Calculated properties

When the etch step (*CH2)Si(CH3)3 + HCl(g) → *CH3 + SiCl(CH3)3(g) (HCl breaking the last Si-C back bond) on hydroxylated α-cristobalite SiO2(101) (4.9 OH/nm², single silanols) (supercell cross-section 1.63 nm²) is calculated with transition-state theory on HSE06-D3(BJ)//r2SCAN+rVV10 with a ωB97M-V cluster correction (remark: r2SCAN+rVV10 missed its lab check on barriers; this method's largest rise lies between other states), the log10(r/s⁻¹) for barrier crossing per vacant site from the gas at 1 Torr and 25 °C is -11.6, the log10(r/s⁻¹) for barrier crossing per vacant site from the gas at 1 Torr and 250 °C is -5.7, the log10(r/s⁻¹) for barrier crossing per vacant site from the gas at 1 Torr and 600 °C is -2.5, the log₁₀[k(25 °C)/s⁻¹] for reaction from the adsorbed complex is -6.0, the log₁₀[k(250 °C)/s⁻¹] for reaction from the adsorbed complex is 1.8 and the log₁₀[k(600 °C)/s⁻¹] for reaction from the adsorbed complex is 6.0. When the Y-vacancy pair (Y_Hf–V_O) in hafnia (HfO2) (space group Pca21) (most stable geometry for each charge state) is calculated with HSE06 hybrid DFT (remark: not checked against measurements), the ΔE_form at ε_vol = -1.5% (hydrostatic), q = -1, E_F at VBM is 100 meV, the ΔE_form at ε_vol = +1.5% (hydrostatic), q = -1, E_F at VBM is -100 meV, the change in defect formation energy at -2% biaxial strain in the (001) plane for charge state -1, with the Fermi level at the VBM is 152 meV, the change in defect formation energy at +2% biaxial strain in the (001) plane for charge state -1, with the Fermi level at the VBM is -206 meV, the change in defect formation energy at -1% strain under uniaxial stress along [100], charge state -1, Fermi level at the VBM is 0 meV and the change in defect formation energy at +1% strain under uniaxial stress along [100], charge state -1, Fermi level at the VBM is -4 meV. We ran r2SCAN-D4/SMD//B3LYP-D4 on Si–Si bond cleavage by water in the Si cluster model SiH(SiH3)2-SiH3 in the aqueous phase (associative reaction in pure water with 6 more waters included explicitly) (remark: this method missed its lab check; in ωB97M-V/SMD it lies below a neighboring minimum, so is no barrier from that side) and found that its free energy of activation from the separated reactants to the first transition state at 25 °C (Si–O bond formation with 2 hydrogen transfers) is 95.7 kJ/mol. We ran r2SCAN meta-GGA on the F-for-O substitution in amorphous In-Zn oxide with 2 In to every 1 Zn (at an O site with original In–O bond lengths of 2.09, 2.09 and 2.12 Å) (remark: a learned potential made the glass; not checked against measurements; one site in one model) and found that its Fermi level, counted upwards from the conduction band minimum, at which the ion takes two electrons and parts into a neutral O vacancy and a distant ion (charge +1) is 1.12 eV.